Simulation summary

Si-doped polar orthorhombic ZrO2 (Pca2₁) with Si on 6.25% of cation sites, film orientation (001), -2% biaxial strain, Zr30Si2O64 simulation cell, one quasi-random structure / r²SCAN+rVV10 / mean Bader charge on Si atoms 3.31 e / mean Bader charge on Zr atoms 2.69 e / mean Bader charge on O atoms -1.36 e
non-polar orthorhombic (Pbcn) HfO2 with Si on 6.25% of the cation sites, with the dopants filling adjacent cation planes in turn, normal to the polar phase's c axis, unstrained Hf30Si2O64 supercell / r²SCAN+rVV10 / mean Bader charge on Si atoms 3.31 e / mean Bader charge on Hf atoms 2.74 e / mean Bader charge on O atoms -1.39 e